Simulation summary

Formula	Case	Theory	Remark	Work of adhesion (between the lower CoSi2 and the TaN) [J/m²]
Si-terminated fluorite CoSi2(111) / 3 atomic planes of Ta-terminated rock-salt TaN(111) / Si-terminated fluorite CoSi2(111) junction	lowest layer named first, shared in-plane supercell holding 9:13:9 surface cells, peak strain 0.4%, angle between close-packed rows across the lower interface 14°, across the upper 14°, metal on both sides oriented alike	RPBE	the same calculation in r2SCAN missed its lab check; an idealized interface	3.35